formula, symmetry, functional, average electron effective mass [m_e]
BaK5NbP4, "Cc, monoclinic", r²SCAN+rVV10, 3.00
Na2O4Pd3, "Immm, orthorhombic", r2SCAN, 2.10
AgAsS2, "C2/c, monoclinic", r2SCAN, 0.86
As4Ca3Cu3O16, "P21/c, monoclinic", r2SCAN, 13.00
Ba3O4Pt, "I4/mmm, tetragonal", r2SCAN, 0.69
N4Ta2Zn, "Fd-3m, cubic", r2SCAN, 0.25
GeK3Pu3S8, "R-3m, rhombohedral", r²SCAN+rVV10, 15.00
CsCmTe4, "P4/nbm, tetragonal", r²SCAN+rVV10, 0.78
MgGa4S7, Pmn21, r2SCAN, 0.32
Ba2CdNpO6, P21/c, r2SCAN, 16.00
MnO8P2Pb, "C2/m, monoclinic", r²SCAN+U, 5.10
IKO6Sr2, "P21/c, monoclinic", r2SCAN, 0.68